Formula	Space group	System	Method	Ionization potential [eV]
Ba3GeO5 (100) surface	P4/ncc, No. 130	terminated by Ba over O, from the bulk band edges	HSE06	4.00
K3CO3F (11-20) surface	R-3c, No. 167	terminated by 2 K over O, from the bulk band edges	HSE06	4.68
Mn(H2PO4)2·2H2O (11-1) surface	P21/c, No. 14	terminated by H over a half-occupied layer of O, O, H, P, H, H2O, O, a half-occupied layer of O, H, H, O, O and O, from the bulk band edges	HSE06	6.60
C26H22Bi2Br6S4	P-1	(010) surface, ending in Br (out of C2Br) over 2 Br, H, H, C, Bi, Bi, H, H and CHS, from the bulk band edges	r2SCAN+rVV10	5.75
K4P2S6·4H2O	P21/c	(010) surface, ending in K over KS, from the bulk band edges	r2SCAN	4.72
CaZn2Sb2	P-3m1	(10-12) surface, ending in half a plane of Ca over Zn, from the bulk band edges	HSE06	3.46
NbP2S8 (101) surface	P-4n2, No. 118	terminated by 2 S over S, S, S, P (out of PS) and S, from the bulk band edges	HSE06	6.63
ZnCdS2 (100) surface	P-4m2, No. 115	terminated by ZnS over CdS, from the bulk band edges	r2SCAN	6.31